Simulation summary

CaSrTe4Y2 (No. 10) by r²SCAN+rVV10 -> density of states at the Fermi level 0.44 per eV per atom
Ge2La5Si (No. 140) by r2SCAN -> shortest Ge–Ge distance 2.77 angstrom, shortest La–Ge distance 3.13 angstrom, shortest La–Si distance 3.31 angstrom